Calculated properties

- MnFe3 [Pm-3m]: LDA (remark: doubtful: it includes the strain energy of another functional's geometry) energy of formation 0.5 eV/atom
- Mg2Sc6Fe3Co [I4mm]: PET-OMat-S (machine-learned potential) energy of formation -0.2 eV/atom
- Mg₆S₅Se [#12]: r2SCAN energy of formation -1.6 eV/atom
- Bi₂S₂Se [#71]: PBEsol energy of formation -0.3 eV/atom